Calculated properties

Q: What does PBEsol give for Cs2PdZnBr6 (I4/mmm, no. 139)?
A: The hole eff. mass (directional harmonic avg.) is 1.367 mₑ and the median photon energy hν for optical transitions is 3.521 eV.

Q: What does mTASK give for Rb2SnSeTe (P21/m, no. 11)?
A: The hole eff. mass (directional harmonic avg.) is 0.634 mₑ.

Q: What does M06-SX give for thiourea (P21212, no. 18) (pressure: 0.5 GPa) (remark: doubtful)?
A: The hole eff. mass (directional harmonic avg.) is 1.390 mₑ.

Task: estimate the r²SCAN result for Sr3Ca5Ni2S12 (R32).
Answer: hole eff. mass (directional harmonic avg.) 0.706 mₑ